{"formula": "ordered GeS0.5Te0.5", "sg": "Cm", "case": "(010) surface, 6.0 Å thin film", "xc": "HSE06@PBE", "E_vac − E_VBM [eV]": 5.29}
{"formula": "Cd3ZnSe4", "sg": "Cm", "case": "(010) surface, 8.4 Å film", "xc": "rSCAN", "E_vac − E_VBM [eV]": 6.16}
{"formula": "InGaPSb", "sg": "P3m1", "case": "(11-20) surface, 4.2 Å film", "xc": "DFT (LDA)", "E_vac − E_VBM [eV]": 5.47}
{"formula": "ordered In0.5Ga0.5Se0.5Te0.5", "sg": "P3m1", "case": "two-dimensional crystal, number of layers: 2", "xc": "HSE06@PBE", "remark": "doubtful", "E_vac − E_VBM [eV]": 5.05}
{"formula": "ordered Ge0.2Si0.8", "sg": "R3m", "case": "neutral Si on the Ge site (site 2 of 2), 40-atom supercell, Si-rich conditions", "xc": "DFT-PBEsol", "remark": "doubtful", "E_f [eV]": 0.03}
{"formula": "NaCl-type ScS", "case": "(110) surface, 9.1 Å thin film", "xc": "DFT (r2SCAN)", "N(E) within ~0.2 eV of EF [states/eV per atom]": 0.698}
{"formula": "BaPbBiSbS6", "sg": "Cm", "xc": "DFT-PBE", "average distance from Ba to its 5 nearest neighbors [Å]": 3.215, "average distance from Pb to its 5 nearest neighbors [Å]": 2.974}
{"formula": "Ga3Al3P2As4", "sg": "P3m1", "case": "substitutional Mg impurity at the Al site (next to 3 As and 1 P), 8.33% Mg substitution", "xc": "DFT-PBEsol", "unit-cell edge length a [Å]": 3.945, "lattice constant c [Å]": 19.62, "average bond length at the dopant site (4 nearest neighbors) [Å]": 2.519, "volume change per atom [%]": 0.477}